{"compound": "TiNiRhGe", "space_group": "I-4m2", "method": "r²SCAN", "formation energy [eV per atom]": -0.64}
{"compound": "FeIrP", "space_group": "F-43m", "method": "r²SCAN", "formation energy [eV per atom]": -0.30}
{"compound": "YPbSn", "space_group": "Cmcm", "method": "r²SCAN", "formation energy [eV per atom]": -0.58}
{"compound": "AgAuS3", "space_group": "P2_1/c", "method": "r²SCAN", "formation energy [eV per atom]": 0.00}
{"compound": "Sr2CuAsN", "space_group": "P2_1/m", "method": "r²SCAN", "formation energy [eV per atom]": -0.82}
{"compound": "Zr6CN3", "space_group": "R3", "method": "r²SCAN", "formation energy [eV per atom]": -1.36}
{"compound": "Sc2NiGa", "space_group": "P4/mmm", "method": "r²SCAN", "formation energy [eV per atom]": -0.57}
{"compound": "SrCuMg30O32", "space_group": "P4/mmm", "method": "r2SCAN+U", "formation energy [eV per atom]": -2.93}
{"compound": "cubic perovskite PbMnO3", "method": "r2SCAN+U", "formation energy [eV per atom]": -1.55}
{"compound": "Nb3AsN", "space_group": "Cmcm", "method": "r²SCAN", "formation energy [eV per atom]": -0.86}
{"compound": "BaAgInTe3", "space_group": "P2_1/m", "method": "r2SCAN+rVV10", "formation energy [eV per atom]": -0.89}
{"compound": "Ag15ZnIn4", "space_group": "P4/mmm", "method": "r²SCAN", "formation energy [eV per atom]": -0.04}
{"compound": "YbV(AsO4)2", "space_group": "C2/m", "method": "r2SCAN+U", "formation energy [eV per atom]": -2.18}
{"compound": "BaIr2Ga5", "space_group": "Immm", "method": "r²SCAN", "formation energy [eV per atom]": -0.56}
{"compound": "Pb7Fe7F34", "space_group": "P-1", "method": "r2SCAN+U", "formation energy [eV per atom]": -2.62}
{"compound": "LaAu2Al4", "space_group": "Pnma", "method": "r²SCAN", "formation energy [eV per atom]": -0.64}
{"compound": "Bi6Zn3Fe4O24", "space_group": "P-1", "method": "r2SCAN+U", "formation energy [eV per atom]": -1.19}
{"compound": "Ba2CuAu3Sn4", "space_group": "P-4m2", "method": "r²SCAN", "formation energy [eV per atom]": -0.57}
{"compound": "AgAl6", "space_group": "P-1", "method": "r²SCAN", "formation energy [eV per atom]": 0.04}
{"compound": "SrMgInSn2", "space_group": "I-4m2", "method": "r²SCAN", "formation energy [eV per atom]": -0.42}
{"compound": "Na2GeSiS4", "space_group": "Pmn2_1", "method": "r²SCAN", "formation energy [eV per atom]": -0.91}
{"compound": "Pb4LuSb3O13", "space_group": "R3m", "method": "r²SCAN", "formation energy [eV per atom]": -1.81}
{"compound": "K2NaTlP2", "space_group": "Ibam", "method": "r2SCAN+rVV10", "formation energy [eV per atom]": -0.41}
{"compound": "Sc2AuAl", "space_group": "P4/mmm", "method": "r²SCAN", "formation energy [eV per atom]": -0.64}
{"compound": "Zr2RuAl3", "space_group": "R-3m", "method": "r²SCAN", "formation energy [eV per atom]": -0.67}
{"compound": "Cu2CoMn3(PO4)6", "space_group": "P1", "method": "r2SCAN+U", "formation energy [eV per atom]": -2.03}
{"compound": "BaY4S6", "space_group": "Cmcm", "method": "r²SCAN", "formation energy [eV per atom]": -2.38}
{"compound": "Co5Al6", "space_group": "Immm", "method": "r²SCAN", "formation energy [eV per atom]": -0.46}
{"compound": "Cr9CoB6", "space_group": "I4/m", "method": "r²SCAN", "formation energy [eV per atom]": -0.27}
{"compound": "Tl2GeAs2Te6", "space_group": "P-3", "method": "r2SCAN+rVV10", "formation energy [eV per atom]": -0.06}
{"compound": "Zr2AlSb3", "space_group": "P-4m2", "method": "r²SCAN", "formation energy [eV per atom]": -0.65}
{"compound": "PbOsF6", "space_group": "P-1", "method": "r²SCAN", "formation energy [eV per atom]": -2.13}